[PBEsol ΔSCF on r²SCAN+rVV10 geometries] bare NiSi(010), in the setting Pnma, whose b is the shortest axis, surface Ni atom (bonded to H and 4 Si, and to C and B of the adsorbate; 0.2 Å above the adsorbate-free surface's top heavy atom) beside intact adsorbed BMe3, coverage 0.89 per nm² (remark: its lab check passed, but had no case like this; the thin slab distorts; the surface is metastable, as it has a lower form; its calibration, in a metal, may not carry over): core-level Ni 2p3/2 binding energy (from the Fermi level, calibrated to one measured line) = 853.12 eV